Simulation summary

crystal & space group & case & method & remark & result \\
\hline
amorphous SiO2 between TiN(001) electrodes with 1.7 more O per nm² & - & Si atom (bonded to 2 O at 1.63 to 1.71 Å, 1 N at 1.76 Å and 1 Si at 2.56 Å; 1.4 Å from the defect's centre; 2.0 Å into the amorphous SiO2 from the electrode's outer plane) at an O vacancy (2.0 Å into the amorphous SiO2 from the electrode's outer plane) in a stack & LAK ΔSCF on r²SCAN geometries & atoms' shifts narrowly missed their lab check; one small model of the interface; the shift's zero is unsure by a few tenths of an eV; the frozen core made Si's shifts 12% too large in test molecules & Si 2p BE shift (reference: mean peak position in defect-free amorphous SiO$_2$, 3–5.5 Å from the metal) -1.35 eV \\
4H-CSi & - & silicon on the carbon site adjacent to a hydrogen interstitial defect, hexagonal C site, spin moment 0 μB in charge state +1 and 1 μB in charge state 0, metastable in charge state +1 & r²SCAN + one-dimensional multiphonon theory with HSE06 coupling & one charge is never the lowest (negative U); one vibration describes it poorly; such values missed their lab check badly, and real capture can be far faster & direct multiphonon-emission cross section for valence-band hole capture at room temperature, q = 0 5.3e-17 cm² \\
quartz (O$_2$Si) & P3$_2$21, #154 & carbon-on-oxygen substitution adjacent to a copper interstitial defect, charge +2, spin 1/2, about C1 symmetry, nucleus: Si with 3 O at 1.59 to 1.60 Å and 1 C at 1.85 Å, 1.85 Å from the atom with the most spin & DD-PBE0 on HSE06 geometries & may be spin-contaminated; the isotropic part lacks core polarization & isotropic HFCC of ²⁹Si 40.0 MHz; b(²⁹Si) (A∥ = a + 2b) -2.80 MHz \\
Pd_6 cluster on a 1T-HfS$_2$ monolayer & - & lowest-energy geometry found, no chemical reaction with the support & HSE06+D3(BJ)//r²SCAN+rVV10 & the same calculation in r2SCAN+rVV10 missed its lab check; a larger cell may hold a lower, longer shape; rests on an intact structure that is metastable against reacting with the surface & splitting energy into 4-atom + 2-atom adsorbed clusters -0.05 eV \\
otherwise H-covered InN(0001)-2×2 with N adatoms & - & reaction CH3* + H* → CH4(g) (recombinative desorption) at an adatom and the nearest rest atom (N-CH3 and In-H), 1.30 nm² cell & transition-state theory on r²SCAN+rVV10 & this method missed its lab check on barriers; a lower path may exist & log₁₀ of the first-order rate constant for barrier crossing at 400 °C, in s⁻¹ -15.2; log₁₀ of the first-order rate constant for barrier crossing at 550 °C, in s⁻¹ -9.9; log₁₀ of the first-order rate constant for barrier crossing at 700 °C, in s⁻¹ -6.2 \\
the reaction Ti(CH3)2Cp2* + H* → Ti(CH3)Cp2* + CH4* on Si/Ti-terminated C54-TiSi2(131) (axes a < b < c) & - & - & optB88-vdW//rev-vdW-DF2 & this method puts whole depositions too far uphill; an adsorbate's ring lies on the surface, and has nearly left its metal & reaction energy at infinite separation of the adsorbed species -1.46 eV \\
alpha-quartz GeO2 & P3121 & Hf on Ge's site next to Si on Ge's site, charge +1, spin 1/2, about C1 symmetry, nucleus: O with 1 Si at 1.69 Å and 1 Hf at 2.10 Å, with the most spin & HSE06 & HSE06, which gave the structure, may spread the hole too far & p-orbital spin population in the atom's PAW sphere 0.612 electrons \\
reaction Ni(iPr-dad)2* → Ni(iPr-dad)* + iPr-dad* on Ni/Si-terminated NiSi(111) precovered with 7.8 Ni per nm² & - & 1.54 nm² cell, iPr-dad: 1,4-diisopropyl-1,4-diazabutadiene & RPBE//rev-vdW-DF2 & the clean surface's value is doubtful; DFT didn't follow the whole path; it binds differently on the clean surface & TS energy shift, covered minus clean surface, gas-referenced -0.17 eV \\
interstitial O near the interface of SiO2 on 4H-SiC(1-100) & - & 1.8 Å into the 4H-SiC from interface 2, bonded to 1 C + 1 Si at charge +2, bonded to 3 Si at charge -2 & HSE06 & one site in one model; a metastable level; includes a wider rearrangement of the stack; this method missed its lab check & (-1/-2) charge transition level above the VBM of 4H-SiC 2.00 eV; -1/-2 charge-transition level with respect to the 4H-SiC CBM, positive below it 1.13 eV; -1/-2 trap level above the valence band edge of amorphous SiO$_2$ 4.50 eV; trap depth below the conduction band of amorphous SiO$_2$, -1/-2 transition 2.97 eV \\
polar orthorhombic (Pca21) Hf0.5Zr0.5O2 with Ca on 6.25% of the cation sites and compensating vacancies on 3.12% of the O sites & - & (001) film at -2% biaxial strain, one quasi-random Hf15Zr15Ca2O62 cell & HSE06 on r²SCAN+rVV10 geometries & not checked against measurements & calculated bandgap (counting any defect levels) 5.16 eV \\
a free-standing (111) film of 5 cation layers cut from polar orthorhombic (Pca21) HfO2 & - & polar axis c, 1×2 cell, with 1 × (O²⁻ added on the positive face and O²⁻ taken off on the negative face) per 90 Å² cell & one-shot HSE06 on r²SCAN+rVV10 orbitals and geometries & not checked against measurements & energy change ΔE on adding charges to the faces of the bare film, per pair (negative if exothermic) -0.706 eV; ionisation energy change ΔIE from the bare film (bulk band-edge reference, two-face average) 0.02 eV \\
non-crystalline In-Ga oxide of metal composition In:Ga = 1:2 & - & O atom (bonded to 3 Ga; to 4 Ga without the defect; 1.59 Å from the defect) at an O vacancy (charge 0; the missing O was bonded to 1 In and 2 Ga; nearest metals Ga at 1.7 Å, In at 1.8 Å, Ga at 2.4 Å, Ga at 3.4 Å and Ga at 3.4 Å) & HSE06 on r²SCAN geometries & such values missed their lab check; a learned potential made the glass; it may ionize in a larger cell & electric quadrupole coupling constant C_Q of the O-17 nucleus 5.72 MHz \\
complex formation in water (C$_6$H$_5$O$_3$⁻ + [Ce(H$_2$O)$_8$]³⁺ ⇌ [Ce(C$_6$H$_5$O$_3$)(H$_2$O)$_6$]²⁺ + 2 H$_2$O) & - & ligand, in any protonation state: maltolate & PBE0-D3(BJ)/SMD//B3LYP-D4 with no outer waters & the same calculation in ωB97M-V/SMD missed its lab check; the method's mean absolute error on like measurements is 10.0 log units & common logarithm of the equilibrium binding constant at 25 °C 15.1 \\
reaction W(CH$_3$)$_6$* → W(CH$_3$)$_5$* + CH$_3$* on Si-terminated tetragonal WSi$_2$(112) precovered with 14.5 Si per nm² & - & periodic surface cell of 1.24 square nanometres & RPBE//rev-vdW-DF2 & an adsorbed state may be short-lived; the search may have missed a lower arrangement of the layer; the reactant is unbound in this method, so this means little & reaction barrier measured from the adsorbed reactant 0.05 eV \\
amorphous InGaZnO$_4$ surface with 6.9 OH groups per nm² & - & band of the Ga-O stretch of OH bonded to Ga (one mode per cell) at the reacting site before the step O-SiH2(NHtBu)* + H2O → O-SiH2(OH)* + tBuNH2 (earlier: SiH2(NHtBu)2 binds at O-H and loses NHtBu as tBuNH2), slab model with a cell area of 1.2 nm² & PBEsol & such values missed their lab check in r2SCAN+rVV10; one small patch, and a learned potential made the glass & harmonic frequency ω 598 1/cm \\
zircon-type HfO$_4$Si & - & boron-on-silicon substitution adjacent to a titanium-on-hafnium substitution, orthorhombic C_2v center, charge q = -1 & RPBE at r²SCAN's lattice & - & interatomic distance d_B–O from the defect B, averaged over 4 adjacent O atoms 1.503 Å \\